Q: What does r2SCAN+rVV10 give for Mo4Te5Se3 (space group Pm)?
A: The shear modulus μ is 23 GPa and the modulus of elasticity is 59 GPa.

Task: estimate the DFT-r2SCAN result for Hf3Ti (space group P-6m2).
Answer: shear modulus μ 67 GPa and modulus of elasticity 165 GPa

Q: What does r2SCAN+rVV10 give for chalcopyrite NaPN2 (space group I-42d)?
A: The shear modulus μ is 92 GPa and the modulus of elasticity is 228 GPa.

Task: estimate the DFT-r2SCAN result for ScVCrGa (space group F-43m).
Answer: shear modulus μ 44 GPa and modulus of elasticity 113 GPa

Q: What does DFT-r2SCAN give for Na4Ca2O (space group P-3m1)?
A: The shear modulus μ is 7 GPa and the modulus of elasticity is 18 GPa.

Task: estimate the DFT-r2SCAN result for NH4AlGeO4 (space group Cc).
Answer: shear modulus μ 35 GPa and modulus of elasticity 88 GPa

Q: What does DFT-r2SCAN give for ZrAs (zirconium monoarsenide) (space group Fm-3m)?
A: The shear modulus μ is 68 GPa and the modulus of elasticity is 172 GPa.

Q: What does r2SCAN+rVV10 give for Ag2HgSiTe4 (space group I-42m)?
A: The shear modulus μ is 14 GPa and the modulus of elasticity is 38 GPa.

Q: What does DFT-r2SCAN give for PbCeN (space group P4/nmm)?
A: The shear modulus μ is 27 GPa and the modulus of elasticity is 71 GPa.

Task: estimate the DFT-r2SCAN result for BeGeN2 (space group P41212).
Answer: shear modulus μ 129 GPa and modulus of elasticity 318 GPa

Q: What does DFT-r2SCAN give for Cd3ZnSe4 (space group P-43m)?
A: The shear modulus μ is 18 GPa and the modulus of elasticity is 48 GPa.

Q: What does DFT-r2SCAN give for YOF (yttrium oxyfluoride) (space group P2_1/m)?
A: The shear modulus μ is 41 GPa and the modulus of elasticity is 107 GPa.

Q: What does r2SCAN+rVV10 give for AlSi2P (space group R3m)?
A: The shear modulus μ is 58 GPa and the modulus of elasticity is 144 GPa.

Task: estimate the DFT-r2SCAN result for RuPtAl2 (space group P4/mmm).
Answer: shear modulus μ 124 GPa and modulus of elasticity 313 GPa

Q: What does r2SCAN+rVV10 give for Mg3B2 (space group R-3m)?
A: The shear modulus μ is 55 GPa and the modulus of elasticity is 134 GPa.

Task: estimate the DFT-r2SCAN result for AgAlTe3 (space group Pnma).
Answer: shear modulus μ 14 GPa and modulus of elasticity 36 GPa